Simulation summary

formula  space group  system  method  remark  overall energy of reaction per atom etched [eV]
LaF3(0001)  -  reaction La* + 3 F* + 3 SiH4(g) → La vacancy + LaH3(g) + 3 SiH3F(g) at a top La atom (originally bonded to 9 F), surface area of 1.33 nm² per cell  ωB97M-V//r²SCAN+rVV10  r2SCAN+rVV10 missed its lab check on which materials etch  10.55
crystalline YF3  Pnma  etch reaction YF3(s) + TMEDA(g) → YF3(TMEDA)(g) (TMEDA = tetramethylethylenediamine)  rev-vdW-DF2//r²SCAN+rVV10  only r2SCAN+rVV10 has a lab check's verdict  1.98
crystalline CuCl2  C2/m  etch reaction CuCl2(s) + 2 PMe3(g) → CuCl2(PMe3)2(g)  RPBE//r²SCAN+rVV10  only r2SCAN+rVV10 has a lab check's verdict  -1.36
amorphous HfF4 (a-HfF4)  -  reaction Hf* + 4 F* + 2 PMe3(g) → Hf vacancy + HfF4(PMe3)2(g) at a top Hf atom (originally bonded to 6 F), surface area of 1.39 nm² per cell  HSE06-D3(BJ)//r²SCAN+rVV10  not checked against measurements; one site of one small amorphous model  0.99
bulk LaCl3  P63/m  etch reaction LaCl3(s) + CH3COOH(g) → LaCl2(CH3COO)(g) + HCl(g)  rev-vdW-DF2//r²SCAN+rVV10  only r2SCAN+rVV10 has a lab check's verdict  2.88
crystalline HfF4  C2/c  etch reaction HfF4(s) + 2 HI(g) → HfF2I2(g) + 2 HF(g)  HSE06-D3(BJ)//r²SCAN+rVV10  only r2SCAN+rVV10 has a lab check's verdict  2.83
chlorinated monoclinic HfO2(-111), with 9.2 Cl per nm²  -  reaction Hf* + 4 Cl* + 2 THF(g) → Hf vacancy + HfCl4(THF)2(g) at a top Hf atom (originally bonded to 4 O and 3 Cl), 1.31 nm² cell  ωB97M-V//r²SCAN+rVV10  not checked against measurements; includes the strain of a crowded layer; may include a rearrangement of the surface  -0.28
(11-20) surface of α-AlF3  -  reaction Al* + 3 F* + 3 SiH4(g) → Al vacancy + AlH3(g) + 3 SiH3F(g) at a top Al atom (originally bonded to 5 F), surface area of 1.39 nm² per cell  HSE06-D3(BJ)//r²SCAN+rVV10  r2SCAN+rVV10 missed its lab check on which materials etch  5.73
fluorinated α-phase Al2O3(0001) with 15.3 F per square nanometre  -  reaction Al* + 3 F* + iPrOH(g) → Al vacancy + AlF2(OiPr)(g) + HF(g) at a top Al atom (originally bonded to 3 O and 3 F), surface area of 1.37 nm² per cell  RPBE//r²SCAN+rVV10  r2SCAN+rVV10 missed its lab check on which materials etch  2.98
NiCl2(10-14)  -  reaction Ni* + 2 Cl* + 2 iPrOH(g) → Ni vacancy + Ni(OiPr)2(g) + 2 HCl(g) at a top Ni atom (originally bonded to 5 Cl), 1.44 nm² cell  RPBE//r²SCAN+rVV10  r2SCAN+rVV10 missed its lab check on which materials etch  2.66
Co(0001) + adatom  -  reaction Co* + 2 Hacac(g) → Co(acac)2(g) + H2(g) at the added Co atom (originally bonded to 3 Co), surface area of 1.31 nm² per cell  rev-vdW-DF2//r²SCAN+rVV10  not checked against measurements; another spin state is close in energy  0.07
crystalline SrF2  Fm-3m  etch reaction SrF2(s) + 2 H(Me2amd)(g) → Sr(Me2amd)2(g) + 2 HF(g) (Me2amd = N,N'-dimethylacetamidinate)  ωB97M-V//r²SCAN+rVV10  only r2SCAN+rVV10 has a lab check's verdict  5.43
crystalline LiF  Fm-3m  etch reaction LiF(s) + H2(g) → LiH(g) + HF(g)  HSE06-D3(BJ)//r²SCAN+rVV10  only r2SCAN+rVV10 has a lab check's verdict  5.14
fluorinated m-HfO2(-111) with 18.3 F/nm²  -  reaction Hf* + 4 F* + 2 PMe3(g) → Hf vacancy + HfF4(PMe3)2(g) at a top Hf atom (originally bonded to already come out onto the surface, 6.3 Å from its site, and has 6 F), rebuilt surface, 1.31 nm² simulation cell  ωB97M-V//r²SCAN+rVV10  not checked against measurements; the surface has many rebuilt forms, and lower ones may exist; the surface is metastable, as it has a lower form  1.26
fluorinated w-ZnO(10-10) (11.9 F/nm²)  -  reaction Zn* + 2 F* + HNMe2(g) → Zn vacancy + ZnF(NMe2)(g) + HF(g) at a top Zn atom (originally bonded to 4 F and 1 O), surface area of 1.34 nm² per cell  ωB97M-V//r²SCAN+rVV10  r2SCAN+rVV10 missed its lab check on which materials etch; the surface is metastable, as it has a lower form  3.26
crystalline FeCl2  C2/m  etch reaction FeCl2(s) + H2(g) → FeHCl(g) + HCl(g)  RPBE//r²SCAN+rVV10  only r2SCAN+rVV10 has a lab check's verdict  2.34
ZnF2(110) with one added ZnF2 unit  -  reaction Zn* + 2 F* + 2 CH4(g) → Zn(CH3)2(g) + 2 HF(g) at the added Zn atom (originally bonded to 5 F), surface area of 1.65 nm² per cell  RPBE//r²SCAN+rVV10  r2SCAN+rVV10 missed its lab check on which materials etch  2.42
bulk GaF3  R-3c  etch reaction GaF3(s) + Hhfac(g) → GaF2(hfac)(g) + HF(g)  HSE06-D3(BJ)//r²SCAN+rVV10  only r2SCAN+rVV10 has a lab check's verdict  1.71
clean (100) surface of CoO  -  reaction Co* + 2 HCOOH(g) → Co vacancy holding 2 H + Co(HCOO)2(g) at a top Co atom (originally bonded to 5 O), surface area of 1.42 nm² per cell  HSE06-D3(BJ)//r²SCAN+rVV10  r2SCAN+rVV10 missed its lab check on which materials etch; a structure isn't fully relaxed  0.70
crystalline InF3  R-3c  etch reaction InF3(s) + HI(g) → InF2I(g) + HF(g)  rev-vdW-DF2//r²SCAN+rVV10  only r2SCAN+rVV10 has a lab check's verdict  1.92
crystalline ScF3  Pm-3m  etch reaction ScF3(s) + 2 HNMe2(g) → ScF(NMe2)2(g) + 2 HF(g)  HSE06-D3(BJ)//r²SCAN+rVV10  only r2SCAN+rVV10 has a lab check's verdict  6.19
fluorinated anatase TiO2(101), with 10.3 F per nm²  -  reaction Ti* + 4 F* + 4 CH4(g) → Ti vacancy + Ti(CH3)4(g) + 4 HF(g) at a top Ti atom (originally bonded to 4 O and 2 F), 1.16 nm² cell  rev-vdW-DF2//r²SCAN+rVV10  r2SCAN+rVV10 missed its lab check on which materials etch  12.09
MgCl2(10-14)  -  reaction Mg* + 2 Cl* + 2 HNMe2(g) → Mg vacancy + Mg(NMe2)2(g) + 2 HCl(g) at a top Mg atom (originally bonded to 5 Cl), surface area of 1.56 nm² per cell  ωB97M-V//r²SCAN+rVV10  r2SCAN+rVV10 missed its lab check on which materials etch  6.69
fluorinated beta-Ga2O3(010), 11.6 F/nm²  -  reaction Ga* + 3 F* + PMe3(g) → Ga vacancy + GaF3(PMe3)(g) at a top Ga atom (originally bonded to 3 F and 2 O), surface area of 1.37 nm² per cell  HSE06-D3(BJ)//r²SCAN+rVV10  not checked against measurements; the surface is metastable, as it has a lower form  2.56
β-ZrF4 (-111) facet  -  reaction Zr* + 4 F* + H(Me2amd)(g) → Zr vacancy + ZrF3(Me2amd)(g) + HF(g) (Me2amd = N,N'-dimethylacetamidinate) at a top Zr atom (originally bonded to 6 F), surface area of 1.80 nm² per cell  ωB97M-V//r²SCAN+rVV10  r2SCAN+rVV10 missed its lab check on which materials etch  3.01
crystalline MgF2  P42/mnm  etch reaction MgF2(s) + HBr(g) → MgFBr(g) + HF(g)  r²SCAN+rVV10  -  4.06
MnCl2(10-14)  -  reaction Mn* + 2 Cl* + CO(g) → Mn vacancy + MnCl2(CO)(g) at a top Mn atom (originally bonded to 5 Cl), surface area of 1.58 nm² per cell  rev-vdW-DF2//r²SCAN+rVV10  not checked against measurements  1.94
CoCl2(10-14)  -  reaction Co* + 2 Cl* + H(Me2amd)(g) → Co vacancy + CoCl(Me2amd)(g) + HCl(g) (Me2amd = N,N'-dimethylacetamidinate) at a top Co atom (originally bonded to 5 Cl), surface area of 1.49 nm² per cell  r²SCAN+rVV10  this method missed its lab check on which materials etch  2.94
clean (100) surface of MgO  -  reaction Mg* + 2 HCl(g) + 2 NH3(g) → Mg vacancy holding 2 H + MgCl2(NH3)2(g) at a top Mg atom (originally bonded to 5 O), surface area of 1.41 nm² per cell  r²SCAN+rVV10  not checked against measurements  -1.39
CaF2(111)  -  reaction Ca* + 2 F* + Hacac(g) → Ca vacancy + CaF(acac)(g) + HF(g) at a top Ca atom (originally bonded to 7 F), surface area of 1.52 nm² per cell  HSE06-D3(BJ)//r²SCAN+rVV10  r2SCAN+rVV10 missed its lab check on which materials etch  5.78
clean bixbyite In2O3(111)  -  reaction In* + 3 HCOOH(g) → In vacancy holding 3 H + In(HCOO)3(g) at a top In atom (originally bonded to 5 O), surface area of 1.78 nm² per cell  ωB97M-V//r²SCAN+rVV10  r2SCAN+rVV10 missed its lab check on which materials etch; the last uptake includes an O atom's return to its site  -0.82